formula & symmetry & functional & Hill-averaged shear modulus G_H [GPa] & Young's modulus (Voigt–Reuss–Hill average) [GPa] & Γ-point frequency of the computational cell's topmost phonon branch [cm-1] & energy of mixing ΔE_mix (reference states: YTaO4 and LaTaO4, both in space group C2/c) [meV per atom] & isotropic Poisson ratio (VRH) & v_L (polycrystal) [km/s] \\
\hline
LaYTa2O8 & C2 & MACE-MPA-0+D3(BJ) (machine-learned potential) & 66.64 & 173.8 & 782.6 & 10.03 & 0.304 & 5.580 \\